Q: What does HSE06 give for S substituting for As (site 2 of 2) in In4As3Sb (Pmm2) (1 in 12)?
A: The theoretical occupied-unoccupied gap is 0.000 eV.

Q: What does HSE06 give for substitutional lead on the molybdenum site (PbMo) in wolframite-type magnesium molybdate (substitution level 1/4)?
A: The theoretical occupied-unoccupied gap is 2.069 eV, the net μ_spin per cell is 2 μB and the maximum spin magnetic moment on a single atom is 0.724 μB.

Q: What does DD-r2SCANH give for Al substituting for In in CuInCl4 (I-4) (20% Al)?
A: The theoretical occupied-unoccupied gap is 4.213 eV.

Q: What does HSE06 give for substitutional antimony on the tellurium site (SbTe) (site 3 of 3) in Sr2GeTe4 (Ama2) (substitution level 1/16)?
A: The theoretical occupied-unoccupied gap is 0.000 eV.

Task: estimate the r2SCAN result for substitutional nickel on the iron site (NiFe) in Ba3CaFe2O9 (P-3m1) (substitution level 1/6).
Answer: theoretical occupied-unoccupied gap 0.000 eV

Task: estimate the PBEsol result for substitutional antimony on the tellurium site (SbTe) in K2HgTe2 (Ibam) (substitution level 1/12).
Answer: theoretical occupied-unoccupied gap 0.109 eV

Task: estimate the LDA+SOC result for InBiO4 (Cmmm) (remark: doubtful: the k-points may have missed a band edge, or a crossing of bands).
Answer: theoretical occupied-unoccupied gap 0.140 eV

Task: estimate the HSE06 result for Cs2UBr6 (Fm-3m).
Answer: theoretical occupied-unoccupied gap 3.050 eV and maximum spin magnetic moment on a single atom 2.046 μB

Q: What does r2SCAN give for substitutional cadmium on the zinc site (CdZn) in ZnSnAsSb (I2_12_12_1) (substitution level 1/10)?
A: The theoretical occupied-unoccupied gap is 0.000 eV.

Q: What does r2SCAN give for a neutral Ga-on-As antisite in NaGaAs (C2/m) (36-atom cell)?
A: The theoretical occupied-unoccupied gap is 0.000 eV.

Task: estimate the HSE12s result for a neutral copper interstitial (Cu_i) in H4CoO2Br2 (C2/m) (27-site supercell).
Answer: theoretical occupied-unoccupied gap 2.252 eV, net μ_spin per cell 8 μB and maximum spin magnetic moment on a single atom 2.694 μB

Task: estimate the HSE06 result for a neutral Re vacancy in KReO4 (I41/a) (24-atom cell).
Answer: theoretical occupied-unoccupied gap 0.940 eV, net μ_spin per cell 3 μB and maximum spin magnetic moment on a single atom 0.565 μB

Task: estimate the LDA result for BaSi2 (P4332) (remark: doubtful: the k-points may have missed a band edge, or a crossing of bands).
Answer: theoretical occupied-unoccupied gap 0.107 eV

Task: estimate the LDA result for substitutional aluminum on the germanium site (AlGe) in stannite copper cadmium germanium selenide (I-42m) (substitution level 1/4).
Answer: theoretical occupied-unoccupied gap 0.000 eV

Q: What does HSE06 give for a neutral chlorine vacancy (VCl) (site 2 of 2) in Cs2NiCl5 (I4mm) (32-site supercell)?
A: The theoretical occupied-unoccupied gap is 1.571 eV, the net μ_spin per cell is 5 μB and the maximum spin magnetic moment on a single atom is 1.679 μB.

Q: What does PBEsol give for In4AlGa11As12Sb4 (P3m1)?
A: The theoretical occupied-unoccupied gap is 0.000 eV.

Task: estimate the optB86b-vdW result for a neutral I-on-Pd antisite in Rb2PdI6 (I4/m) (36-atom cell).
Answer: theoretical occupied-unoccupied gap 0.000 eV

Task: estimate the HSE06 result for Mg6NiO8 (Fm-3m).
Answer: theoretical occupied-unoccupied gap 3.196 eV

Task: estimate the HSE06 result for a neutral titanium-on-silver antisite (TiAg) (site 2 of 2) in K2Ag2TiSe4 (C222) (36-site supercell).
Answer: theoretical occupied-unoccupied gap 1.749 eV, net μ_spin per cell 1 μB and maximum spin magnetic moment on a single atom 0.652 μB

Task: estimate the PBEsol result for V substituting for Ti in SnB2TiO6 (R-3) (1 in 4).
Answer: theoretical occupied-unoccupied gap 0.000 eV

Task: estimate the PBEsol+U+SOC result for substitutional phosphorus on the zinc site (PZn) (4-fold site) in ordered inverse spinel zinc orthotitanate (substitution level 1/8).
Answer: theoretical occupied-unoccupied gap 0.792 eV

Q: What does r2SCAN give for Au substituting for Hg (site 2 of 2) in SnHg3Se4 (I-42m) (1 in 12)?
A: The theoretical occupied-unoccupied gap is 0.000 eV.

Task: estimate the HSE06 result for substitutional bismuth on the cadmium site (BiCd) in cinnabar-type cadmium telluride (substitution level 1/12).
Answer: theoretical occupied-unoccupied gap 0.000 eV

Task: estimate the LDA result for substitutional phosphorus on the indium site (PIn) in TlSe-type In0.5Ga0.5Te (I4/mcm) (substitution level 1/8) (remark: doubtful: the moment doesn't fit the electron count, so bands are partly filled on this k-mesh).
Answer: theoretical occupied-unoccupied gap 0.000 eV

Q: What does HSE06 give for Ca2MnTaO6 (P2_1/m)?
A: The theoretical occupied-unoccupied gap is 1.774 eV and the maximum spin magnetic moment on a single atom is 3.772 μB.

Q: What does HSE06 give for substitutional magnesium on the indium site (MgIn) (site 2 of 6) in In6Ga2As7Sb (Cm) (substitution level 1/18)?
A: The theoretical occupied-unoccupied gap is 0.000 eV.

Task: estimate the HSE06 result for a neutral gallium vacancy (VGa) (site 1 of 6) in Ga6P3As2Sb (Pm) (24-site supercell).
Answer: theoretical occupied-unoccupied gap 0.000 eV

Q: What does rVV10 give for a neutral bismuth-on-antimony antisite (BiSb) in Bi2Sb2S3 (R-3m) (28-site supercell)?
A: The theoretical occupied-unoccupied gap is 0.021 eV.

Task: estimate the r2SCAN result for Ir substituting for Si (site 2 of 5) in 15R-SiC (R3m) (1 in 20).
Answer: theoretical occupied-unoccupied gap 0.000 eV

Q: What does HSE06 give for substitutional platinum on the silver site (PtAg) (10-fold site) in SrAgO2 (C2/m) (substitution level 1/6)?
A: The theoretical occupied-unoccupied gap is 0.950 eV, the net μ_spin per cell is 1 μB and the maximum spin magnetic moment on a single atom is 0.535 μB.

Q: What does HSE06 give for SrCaAuN (P2_1/m)?
A: The theoretical occupied-unoccupied gap is 0.019 eV.

Q: What does PBEsol give for a neutral antimony vacancy (VSb) (site 3 of 4) in In4GaAsSb4 (Imm2) (30-site supercell)?
A: The theoretical occupied-unoccupied gap is 0.000 eV.